Simulation summary

DFT-HSE06 run on rutile TiO2 [P42/mnm], vacancy of Ti, charge 0, spin 1, about C1 symmetry, nucleus: Ti with 6 O at 1.75 to 2.41 Å, 3.12 Å from the atom with the most spin (remark: the state is in doubt) finished: atomic d spin population ρd (PAW sphere) = 0.001 electrons